Relaxed structures from a DFT study of N2H4 adsorbed on Mo(321) precovered with 2.7 CH2CHCH2 per nm²

They can include metastable forms and reference structures, such as a clean host or a free molecule. Learned potentials proposed many of the starting structures, and made any amorphous part.

A slab (C9H19Mo66N2), relaxed in rev-vdW-DF2 with the first 30 atoms held:
96
Lattice="9.9571 0 0 -1.9914 11.1768 0 0 0 25" pbc="T T F"
Mo 0 0 6
Mo 7.966 1.863 6
Mo 5.974 3.726 6
Mo 3.983 5.588 6
Mo 1.991 7.451 6
Mo 0 9.314 6
Mo 2.987 0.532 6.841
Mo 0.996 2.395 6.841
Mo 8.961 4.258 6.841
Mo 6.97 6.121 6.841
Mo 4.978 7.983 6.841
Mo 2.987 9.846 6.841
Mo 5.974 1.065 7.683
Mo 3.983 2.927 7.683
Mo 1.991 4.79 7.683
Mo 0 6.653 7.683
Mo 7.966 8.516 7.683
Mo 5.974 10.379 7.683
Mo 8.961 1.597 8.525
Mo 6.97 3.46 8.525
Mo 4.978 5.322 8.525
Mo 2.987 7.185 8.525
Mo 0.996 9.048 8.525
Mo -0.996 10.911 8.525
Mo 3.983 0.266 9.366
Mo 1.991 2.129 9.366
Mo 0 3.992 9.366
Mo 7.966 5.854 9.366
Mo 5.974 7.717 9.366
Mo 3.983 9.58 9.366
Mo 6.987 0.798 10.222
Mo 4.994 2.669 10.21
Mo 3.006 4.536 10.208
Mo 1.017 6.398 10.219
Mo -0.99 8.27 10.239
Mo 6.996 10.108 10.218
Mo 0.038 1.297 11.029
Mo 6.013 5.043 11.041
Mo 2.023 8.775 11.045
Mo 7.998 3.173 11.052
Mo 4.025 6.905 11.077
Mo 0.035 10.628 11.082
Mo 0.994 3.723 11.846
Mo 3.021 1.858 11.89
Mo -0.984 5.586 11.879
Mo 6.972 7.464 11.921
Mo 5.003 9.32 11.897
Mo 2.992 11.173 11.87
Mo 7.988 0.51 12.757
Mo 5.971 2.373 12.753
Mo 3.976 4.254 12.751
Mo 2.011 6.097 12.755
Mo 0.057 7.908 12.751
Mo 7.991 9.846 12.911
Mo 8.978 2.914 13.438
Mo 1.047 1.153 13.533
Mo 6.985 4.768 13.508
Mo 5.03 6.634 13.489
Mo 2.995 8.535 13.494
Mo 1.016 10.39 13.5
Mo 4.096 1.613 14.308
Mo 2.006 3.486 14.263
Mo -0.073 5.275 14.329
Mo 8.044 7.24 14.297
Mo 3.937 11.024 14.305
Mo 5.805 9.058 14.397
C -0.905 10.565 15.048
C 8.024 9.452 15.171
C 4.175 7.7 15.443
H 0.119 10.159 15.36
C 8.225 3.884 15.454
H 7.114 4.191 15.526
H 3.043 7.905 15.493
H 4.316 6.601 15.632
C 0.804 0.701 15.683
H 8.278 2.798 15.693
H 4.84 3.659 15.663
H -1.365 8.59 15.667
H 7.257 9.762 15.923
H 9.747 0.81 16.088
N 4.219 2.976 16.151
C 8.815 6.152 16.24
N 2.933 3.664 16.342
C 9.083 4.724 16.294
H 7.703 6.382 16.279
C 4.965 8.552 16.331
C 4.663 9.976 16.251
H 3.547 10.188 16.265
H 1.578 1.014 16.401
H 3.071 4.614 16.714
H -0.584 6.778 16.947
H 2.382 3.119 17.018
H 5.182 10.632 16.964
H 4.646 2.711 17.053
H -0.278 4.275 17.095
H 5.576 8.121 17.131

A slab (C9H19Mo66N2), relaxed in rev-vdW-DF2 with the first 30 atoms held:
96
Lattice="9.9571 0 0 -1.9914 11.1768 0 0 0 25" pbc="T T F"
Mo 0 0 6
Mo 7.966 1.863 6
Mo 5.974 3.726 6
Mo 3.983 5.588 6
Mo 1.991 7.451 6
Mo 0 9.314 6
Mo 2.987 0.532 6.841
Mo 0.996 2.395 6.841
Mo 8.961 4.258 6.841
Mo 6.97 6.121 6.841
Mo 4.978 7.983 6.841
Mo 2.987 9.846 6.841
Mo 5.974 1.065 7.683
Mo 3.983 2.927 7.683
Mo 1.991 4.79 7.683
Mo 0 6.653 7.683
Mo 7.966 8.516 7.683
Mo 5.974 10.379 7.683
Mo 8.961 1.597 8.525
Mo 6.97 3.46 8.525
Mo 4.978 5.322 8.525
Mo 2.987 7.185 8.525
Mo 0.996 9.048 8.525
Mo -0.996 10.911 8.525
Mo 3.983 0.266 9.366
Mo 1.991 2.129 9.366
Mo 0 3.992 9.366
Mo 7.966 5.854 9.366
Mo 5.974 7.717 9.366
Mo 3.983 9.58 9.366
Mo 6.99 0.797 10.217
Mo 4.984 2.665 10.237
Mo 3.011 4.519 10.222
Mo 1.016 6.389 10.208
Mo -0.97 8.252 10.206
Mo 6.974 10.139 10.221
Mo 7.995 3.163 11.042
Mo 4.031 6.888 11.049
Mo 0.033 10.635 11.041
Mo 0.032 1.315 11.08
Mo 6.014 5.026 11.063
Mo 2.037 8.767 11.066
Mo 6.987 7.434 11.835
Mo 2.997 1.852 11.889
Mo 1.023 3.704 11.851
Mo -0.964 5.576 11.884
Mo 5.001 9.332 11.914
Mo 3.008 11.173 11.897
Mo 1.997 6.102 12.748
Mo 0.007 7.96 12.737
Mo 8.017 9.777 12.716
Mo 6.004 2.329 12.755
Mo 7.974 0.538 12.914
Mo 4.007 4.253 12.862
Mo 0.992 1.066 13.504
Mo 6.963 4.786 13.477
Mo 5.017 6.717 13.474
Mo 3.022 8.482 13.473
Mo 0.992 10.37 13.493
Mo 8.969 2.993 13.556
Mo 6.084 9.029 14.233
Mo 3.983 1.652 14.305
Mo 1.972 3.493 14.304
Mo 0.034 5.306 14.275
Mo 7.989 7.234 14.268
Mo 3.8 10.894 14.403
C 5.028 4.924 14.91
C 9.014 1.172 15.055
C 8.034 0.019 15.156
C 4 3.899 15.336
H 6.041 4.593 15.329
H 0.1 0.808 15.36
H 4.803 5.906 15.441
C 2.174 9.482 15.432
H 1.044 9.694 15.489
H 2.33 8.379 15.597
C 8.672 2.469 15.686
H 6.609 10.327 15.681
H 4.552 3.018 15.78
H 7.239 0.309 15.895
H 7.641 2.541 16.058
C 2.813 4.322 16.131
H 0.634 7.044 16.16
C 4.641 0.557 16.296
H 3.528 0.757 16.297
N -0.052 6.295 16.339
C 2.971 10.315 16.328
H 9.416 2.839 16.402
H 2.785 5.391 16.383
N 8.596 6.934 16.469
H 7.936 6.224 16.809
H 5.156 1.186 17.034
H 2.601 3.668 16.991
H -1.35 7.725 17.129
H 3.598 9.867 17.105
H 0.223 5.789 17.194

A slab (C9H19Mo66N2), relaxed in rev-vdW-DF2 with the first 30 atoms held:
96
Lattice="9.9571 0 0 -1.9914 11.1768 0 0 0 25" pbc="T T F"
Mo 0 0 6
Mo 7.966 1.863 6
Mo 5.974 3.726 6
Mo 3.983 5.588 6
Mo 1.991 7.451 6
Mo 0 9.314 6
Mo 2.987 0.532 6.841
Mo 0.996 2.395 6.841
Mo 8.961 4.258 6.841
Mo 6.97 6.121 6.841
Mo 4.978 7.983 6.841
Mo 2.987 9.846 6.841
Mo 5.974 1.065 7.683
Mo 3.983 2.927 7.683
Mo 1.991 4.79 7.683
Mo 0 6.653 7.683
Mo 7.966 8.516 7.683
Mo 5.974 10.379 7.683
Mo 8.961 1.597 8.525
Mo 6.97 3.46 8.525
Mo 4.978 5.322 8.525
Mo 2.987 7.185 8.525
Mo 0.996 9.048 8.525
Mo -0.996 10.911 8.525
Mo 3.983 0.266 9.366
Mo 1.991 2.129 9.366
Mo 0 3.992 9.366
Mo 7.966 5.854 9.366
Mo 5.974 7.717 9.366
Mo 3.983 9.58 9.366
Mo 6.991 0.803 10.204
Mo 4.997 2.668 10.213
Mo 3.006 4.532 10.227
Mo 1.015 6.395 10.212
Mo -0.976 8.254 10.217
Mo 6.984 10.115 10.216
Mo 8.001 3.179 11.029
Mo 0.04 10.631 11.048
Mo 0.039 1.308 11.062
Mo 6.004 5.039 11.066
Mo 4.009 6.915 11.055
Mo 2.03 8.772 11.076
Mo 4.993 0 11.858
Mo 2.989 1.858 11.863
Mo 1.004 3.733 11.888
Mo 8.957 5.587 11.887
Mo 6.969 7.454 11.886
Mo 5 9.323 11.89
Mo 5.995 2.384 12.737
Mo 0.013 7.952 12.718
Mo 7.974 0.508 12.753
Mo 3.975 4.213 12.764
Mo 2.022 6.097 12.76
Mo 8.017 9.821 12.765
Mo 1.028 1.044 13.479
Mo 8.979 2.917 13.49
Mo 6.988 4.771 13.465
Mo 4.991 6.67 13.504
Mo 3.027 8.538 13.522
Mo 1.046 10.479 13.549
Mo 1.854 3.45 14.326
Mo 0.002 5.407 14.283
Mo 7.884 7.144 14.343
Mo 6.028 9.111 14.3
Mo 4.055 10.953 14.32
Mo 4.056 1.566 14.372
H 0.114 8.719 15.377
C 0.207 2.085 15.475
H 9.05 2.365 15.519
C 6.203 5.808 15.467
H 5.091 6.088 15.533
N 0.93 9.356 15.544
N 2.116 8.495 15.616
H 0.289 1.005 15.734
H 6.281 4.721 15.704
H 1.829 7.536 15.878
H 6.419 2.097 16.1
C 5.693 1.29 16.246
C 0.773 4.38 16.218
H -0.341 4.616 16.246
C 6.807 8.082 16.235
C 1.04 2.958 16.299
C 7.055 6.651 16.31
H 5.694 8.318 16.269
H 2.759 8.879 16.317
H 0.793 9.859 16.433
C 4.323 1.7 16.532
C 4.268 11.158 16.522
H 4.2 2.744 16.849
H 5.318 11.15 16.839
H 1.321 5.021 16.921
H 7.352 8.724 16.939
H 3.711 1.001 17.122
H 1.709 2.535 17.052
H 7.672 6.205 17.094
H 3.646 10.491 17.141

A slab (C9H15Mo66), relaxed in rev-vdW-DF2 with the first 30 atoms held:
90
Lattice="9.9571 0 0 -1.9914 11.1768 0 0 0 25" pbc="T T F"
Mo 0 0 6
Mo 7.966 1.863 6
Mo 5.974 3.726 6
Mo 3.983 5.588 6
Mo 1.991 7.451 6
Mo 0 9.314 6
Mo 2.987 0.532 6.841
Mo 0.996 2.395 6.841
Mo 8.961 4.258 6.841
Mo 6.97 6.121 6.841
Mo 4.978 7.983 6.841
Mo 2.987 9.846 6.841
Mo 5.974 1.065 7.683
Mo 3.983 2.927 7.683
Mo 1.991 4.79 7.683
Mo 0 6.653 7.683
Mo 7.966 8.516 7.683
Mo 5.974 10.379 7.683
Mo 8.961 1.597 8.525
Mo 6.97 3.46 8.525
Mo 4.978 5.322 8.525
Mo 2.987 7.185 8.525
Mo 0.996 9.048 8.525
Mo -0.996 10.911 8.525
Mo 3.983 0.266 9.366
Mo 1.991 2.129 9.366
Mo 0 3.992 9.366
Mo 7.966 5.854 9.366
Mo 5.974 7.717 9.366
Mo 3.983 9.58 9.366
Mo 6.986 0.797 10.219
Mo 5.002 2.672 10.21
Mo 3.009 4.534 10.214
Mo 1.019 6.388 10.224
Mo -0.99 8.262 10.238
Mo 6.994 10.104 10.218
Mo 0.033 1.293 11.026
Mo 6.013 5.047 11.041
Mo 2.019 8.767 11.044
Mo 8.004 3.174 11.057
Mo 4.025 6.905 11.076
Mo 0.03 10.618 11.075
Mo 3.023 1.852 11.888
Mo 1.024 3.711 11.908
Mo -0.983 5.578 11.883
Mo 6.976 7.464 11.92
Mo 5.001 9.319 11.898
Mo 2.99 11.17 11.87
Mo 5.974 2.385 12.738
Mo 7.978 0.514 12.75
Mo 4.003 4.263 12.761
Mo 2.02 6.096 12.77
Mo 0.062 7.91 12.755
Mo 7.983 9.84 12.913
Mo 1.014 1.124 13.512
Mo 8.953 2.902 13.453
Mo 6.99 4.777 13.499
Mo 5.029 6.644 13.486
Mo 2.994 8.54 13.492
Mo 0.998 10.368 13.492
Mo 4.007 1.635 14.221
Mo 1.985 3.453 14.248
Mo -0.078 5.28 14.318
Mo 8.04 7.239 14.299
Mo 3.92 11.031 14.286
Mo 5.793 9.066 14.393
C -0.927 10.578 15.055
C 8.014 9.455 15.172
C 4.16 7.698 15.447
H 0.103 10.191 15.369
C 8.181 3.881 15.455
H 7.08 4.185 15.544
H 3.029 7.91 15.482
C 0.758 0.716 15.67
H 8.233 2.795 15.694
H 4.283 6.607 15.665
H -1.372 8.598 15.67
H 7.239 9.757 15.92
H 9.696 0.816 16.064
C 8.822 6.138 16.235
C 4.631 9.988 16.231
H 3.512 10.192 16.228
C 9.065 4.708 16.28
H 7.713 6.383 16.277
C 4.936 8.568 16.328
H 1.52 1.082 16.37
H -0.567 6.754 16.942
H 5.133 10.654 16.945
H -0.263 4.25 17.048
H 5.547 8.152 17.134
